* F on O's site in amorphous InGaZnO4 (cooled at 270 K/ps), at an O site originally bonded to Ga at 1.88 Å, In at 2.18 Å, Ga at 2.22 Å, In at 2.30 Å, Fermi level at the conduction band minimum, against ½F2 and ½O2: HSE (remark: a learned potential made the glass; not checked against measurements; one site in one model; may include the glass's own relaxation; includes a lasting rearrangement of the glass) charged-state formation energy (q = -1) 0.21 eV
* BN(CH3)2 adsorbed on Mo(321): optB88-vdW//rev-vdW-DF2 (remark: the same calculation in rev-vdW-DF2 missed its lab check) E_f (vs. BH3(g), NH3(g), CH4(g), H2(g)) -1.30 eV
* Cl on O's site in amorphous In-Ga oxide (In:Ga = 1:2), mean over sites, Fermi level at the conduction band minimum, against ½Cl2 and ½O2: HSE (remark: a learned potential made the glass; not checked against measurements; some of its traps are shallow in r2SCAN, and may ionise in a larger cell) charged-state formation energy (q = -1) 3.31 eV
* CH2CH on the Al/Co-terminated (110) surface of CoAl: rev-vdW-DF2 (remark: this method missed its lab check) ΔEf [CH4(g)/H2(g) reference] 1.49 eV
* CCCC/NiSi2(111) (Si-terminated): rev-vdW-DF2 (remark: this method missed its lab check; the surface itself rearranges) ΔEf [CH4(g)/H2(g) reference] 8.72 eV
* Rh(cyclo[CH2CH2CHCHCH2CHCHCH])(EtCp) adsorbed on Rh(211): rev-vdW-DF2 (remark: this method missed its lab check; some starts fell apart, so it may be short-lived) reaction energy of formation from solid rhodium, gaseous CH4 and gaseous H2 11.29 eV
* Al(Me-amd) adsorbed on Ir(111), Me-amd: N,N'-dimethylacetamidinate: r²SCAN+rVV10//rev-vdW-DF2 (remark: the same calculation in rev-vdW-DF2 missed its lab check) formation energy relative to Al(s), CH4(g), NH3(g) and H2(g) 1.33 eV
* substitutional nitrogen impurity (N_O) in amorphous In-Ga-Zn-O of composition In:Ga:Zn = 2:3:1, at an O site originally bonded to Ga at 1.91 Å, Zn at 1.95 Å, Zn at 1.98 Å, In at 2.20 Å, Fermi level at the conduction band minimum, against ½N2 and ½O2: HISS (remark: a learned potential made the glass; not checked against measurements, and a related check on crystals missed; one site in one model) charged-state formation energy (q = -1) 2.96 eV
* adsorbed CH3CO on Ru(0001) with preadsorbed O at 13.8 atoms/nm², 1.02 nm² cell: RPBE//rev-vdW-DF2 (remark: the same calculation in rev-vdW-DF2 missed its lab check on clean surfaces) formation energy relative to CH4(g), H2O(g) and H2(g) 3.99 eV, change in adsorption energy relative to the clean surface (positive = weaker binding) 1.69 eV
* CH3C(CH)OH on the Ni/Si-terminated (111) surface of NiSi: optB88-vdW//rev-vdW-DF2 (remark: the same calculation in rev-vdW-DF2 missed its lab check) formation energy relative to CH4(g), H2O(g) and H2(g) 2.18 eV
* N on O's site in amorphous In-Ga oxide (In:Ga = 1:5), at an O site originally bonded to Ga at 1.91 Å, Ga at 2.06 Å, Ga at 2.07 Å, In at 2.33 Å, Fermi level at the conduction band minimum, against ½N2 and ½O2: HISS (remark: a learned potential made the glass; not checked against measurements, and a related check on crystals missed; a single hole may be bound too weakly; one site in one model) charged-state formation energy (q = 0) 5.06 eV
* interstitial H near the interface of Al2O3 on As-terminated In0.5Ga0.5As(001), 1.3 Å into the In0.5Ga0.5As from interface 2, the lower As-terminated (001) face of In0.5Ga0.5As against Al2O3, bonded to 1 As at charge +1, bonded to 1 As at charge -1, Fermi level at the VBM of In0.5Ga0.5As, against H2 molecules: HSE (remark: one site in one model; not converged with the cell's size; not checked against measurements) ΔHf (q = -1) 0.71 eV
* interstitial F in a non-crystalline In-Ga-Zn mixed oxide (In:Ga:Zn = 2:1:1 by moles of metal), at a site where it rests at charge -1 as a fluoride ion, with F bonded to In at 2.15 Å, Zn at 2.19 Å, Ga at 2.28 Å, In at 2.61 Å, Fermi level at the conduction band minimum, against ½F2: HSE (remark: a learned potential made the glass; not checked against measurements; one site in one model) charged-state formation energy (q = -1) -3.07 eV
* CHCC on the Co/Si-terminated (110) surface of CoSi2: r²SCAN+rVV10//rev-vdW-DF2 (remark: the same calculation in rev-vdW-DF2 missed its lab check) ΔEf [CH4(g)/H2(g) reference] 4.65 eV
* F_O in amorphous Ga-Zn oxide (Ga:Zn = 1:2), at an O site originally bonded to Zn at 1.95 Å, Zn at 1.97 Å, Zn at 2.00 Å, Zn at 2.02 Å, Fermi level at the conduction band minimum, against ½F2 and ½O2: HSE (remark: a learned potential made the glass; not checked against measurements; one site in one model) charged-state formation energy (q = +1) -0.67 eV
* an O vacancy near the interface of amorphous Al2O3 on amorphous InGaZnO4, 1.4 Å into the amorphous Al2O3 from interface 2, at a site bonded to 3 Al, Fermi level at the VBM of amorphous InGaZnO4, against O2 molecules: HISS (remark: one site in one model; not checked against measurements) ΔHf (q = +1) 3.82 eV, ΔHf (q = 0) 7.12 eV
* interstitial O in amorphous In-Zn oxide (In:Zn = 1:1), at a site where it rests at charge 0 as a peroxide ion, with O bonded to In at 2.19 Å, In at 2.23 Å, In at 2.30 Å, and O bonded to Zn at 1.99 Å, In at 2.27 Å, Fermi level at the conduction band minimum, against ½O2: HSE (remark: a learned potential made the glass; not checked against measurements, and a related check on crystals missed; a single hole may be bound too weakly; one site in one model; includes a lasting rearrangement of the glass) charged-state formation energy (q = -1) 0.73 eV
* SiFI2 adsorbed on the Si-terminated (10-11) surface of hexagonal MoSi2: optB88-vdW//rev-vdW-DF2 (remark: the same calculation in rev-vdW-DF2 missed its lab check; an adsorbate has partly split) E_f (vs. HF(g), SiH4(g), HI(g), H2(g)) -3.81 eV
* substitutional fluorine impurity (F_O) in amorphous In-Ga-Zn-O of composition In:Ga:Zn = 4:2:3, at an O site originally bonded to Ga at 1.83 Å, Zn at 2.03 Å, In at 2.18 Å, Fermi level at the conduction band minimum, against ½F2 and ½O2: HSE (remark: a learned potential made the glass; not checked against measurements; one site in one model) charged-state formation energy (q = +1) -1.12 eV, charged-state formation energy (q = -1) 1.08 eV
* N_O in amorphous In-Zn oxide (In:Zn = 1:3), at an O site originally bonded to Zn at 1.95 Å, Zn at 1.99 Å, Zn at 2.04 Å, In at 2.08 Å, Fermi level at the conduction band minimum, against ½N2 and ½O2: DD-PBE0 (remark: a learned potential made the glass; not checked against measurements, and a related check on crystals missed; one site in one model; may include the glass's own relaxation) charged-state formation energy (q = +1) 5.40 eV, charged-state formation energy (q = -1) 3.75 eV
* an O vacancy near the interface of SiO2 on Si(001) (model 3), 0.3 Å into the Si from interface 1, at a site bonded to 2 Si, Fermi level at the VBM of Si, against O2 molecules: HSE (remark: one site in one model; not checked against measurements) ΔHf (q = 0) 4.97 eV
* CHCCHCC on the Al/Ir-terminated (110) surface of IrAl: optB88-vdW//rev-vdW-DF2 (remark: the same calculation in rev-vdW-DF2 missed its lab check) ΔEf [CH4(g)/H2(g) reference] 7.20 eV
* interstitial F in a non-crystalline In-Ga-Zn mixed oxide (In:Ga:Zn = 1:1:2 by moles of metal), at a site where it rests at charge -1 as a fluoride ion, with F bonded to Zn at 2.00 Å, Ga at 2.10 Å, Zn at 2.14 Å, Fermi level at the conduction band minimum, against ½F2: DD-PBE0 (remark: a learned potential made the glass; not checked against measurements; one site in one model; includes a lasting rearrangement of the glass) charged-state formation energy (q = -1) -3.27 eV
* interstitial H defect in the near-interface region of a SiO2/4H-SiC(1-100) stack, 0.9 Å into the amorphous SiO2 from interface 1, bonded to 1 O at charge +1, bonded to 1 O at charge -1, Fermi level at the VBM of 4H-SiC, against H2 molecules: HSE (remark: one site in one model; the H stays a proton, with its electrons on the stack's own atoms; not checked against measurements) ΔHf (q = 0) 0.42 eV, ΔHf (q = -1) 2.08 eV
* HfCp adsorbed on Hf/N-terminated HfN(100): RPBE//rev-vdW-DF2 (remark: the same calculation in rev-vdW-DF2 missed its lab check; the program warned about an electronic state) reaction energy of formation from solid hafnium, gaseous CH4 and gaseous H2 6.31 eV
* interstitial H near the interface of amorphous HfO2 on amorphous InGa3Zn2O8, 0.9 Å into the amorphous InGa3Zn2O8 from interface 2, bonded to 1 O at charge +1, bonded to 1 Hf + 2 Zn at charge -1, Fermi level at the VBM of amorphous InGa3Zn2O8, against H2 molecules: HISS (remark: one site in one model; not checked against measurements) ΔHf (q = +1) -3.61 eV, ΔHf (q = -1) 4.63 eV
* one added water molecule (whole or as two hydroxyls) in amorphous In-Zn oxide (In:Zn = 2:1), at a site beside a void where it rests at charge 0 as two hydroxyls, with O bonded to Zn at 2.00 Å, In at 2.17 Å, In at 2.56 Å, and O bonded to Zn at 1.93 Å, Zn at 1.98 Å, In at 2.55 Å, Fermi level at the conduction band minimum, against water vapour: HSE (remark: a learned potential made the glass; not checked against measurements, and a related check on crystals missed; without dispersion; one site in one model) charged-state formation energy (q = 0) -1.16 eV
* interstitial H near the interfaces of the Si(001)/SiO2/Hf0.5Zr0.5O2 stack, 2.8 Å into the amorphous SiO2 from interface 3, the second interface of SiO2 with Hf0.5Zr0.5O2, bonded to 1 O at charge +1, bonded to 1 Hf at charge -1, Fermi level at the VBM of Si, against H2 molecules: r²SCAN (remark: one site in one model; not checked against measurements) ΔHf (q = +1) 0.23 eV, ΔHf (q = -1) 1.00 eV
* adsorbed SiI2N(CH3)2 on the silicon-terminated (210) surface of TiSi (indexed with b < c < a): rev-vdW-DF2 (remark: this method missed its lab check; some starts fell apart, so it may be short-lived) formation energy relative to CH4(g), NH3(g), SiH4(g), HI(g) and H2(g) -2.21 eV
* SiClN(CH3)2 adsorbed on Si-terminated MnP-type RhSi(011) (axes b < a < c): rev-vdW-DF2 (remark: this method missed its lab check) formation energy relative to CH4(g), NH3(g), SiH4(g), HCl(g) and H2(g) -1.41 eV
* V_O defect in amorphous Ga2O3, mean over 26 sites with 3 Ga around the O site, Fermi level at the conduction band minimum, against ½O2: HSE (remark: a learned potential made the glass; not checked against measurements) charged-state formation energy (q = 0) 3.98 eV
* Ta(HN(CH3)2)(NH) adsorbed on N-terminated ε-TaN(10-11): r²SCAN+rVV10//rev-vdW-DF2 (remark: the same calculation in rev-vdW-DF2 missed its lab check) formation energy relative to Ta(s), CH4(g), NH3(g) and H2(g) -0.31 eV